GGA-PBEsol gives K2AgBi (Cmcm) an electron effective mass of 0.17 mₑ.

GGA-PBE gives triclinic Bi6Sb2AsPO8Cl2 (No. 1) an electron effective mass of 0.35 mₑ.

GGA-PBEsol gives trigonal MoSeTe (No. 164) an electron effective mass of 0.59 mₑ.

GGA-PBEsol predicts that MgSb2O6 (C2/m) has an electron effective mass of 0.28 mₑ.

rSCAN predicts that orthorhombic ordered Ca3Si0.25Ge0.75O (No. 25) has an electron effective mass of 0.09 mₑ.

PBE+D3(BJ) gives orthorhombic Cs3BrI2 (No. 65) an electron effective mass of 0.29 mₑ.

PBE+D4 gives triclinic In4AlGaP6 (No. 1) an electron effective mass of 0.09 mₑ.

GGA-PBEsol predicts that a sheet of Pb2SeS has an electron effective mass of 0.13 mₑ.

r2SCAN+rVV10 gives rhombohedral YScAl2O6 (No. 146) an electron effective mass of 0.85 mₑ.

r2SCAN+rVV10 predicts that a free-standing 2D crystal of orthorhombic ordered SnS0.5Se0.5 (No. 38) (2-layer) (remark: doubtful) has an electron effective mass of 1.01 mₑ.

r2SCAN+D3(BJ) predicts that a free-standing 2D crystal of trigonal SiSSe (No. 156) (3-layer) has an electron effective mass of 0.26 mₑ.

GGA-PBEsol predicts that orthorhombic ordered ZnTe0.75Se0.25 (No. 38) has an electron effective mass of 0.09 mₑ.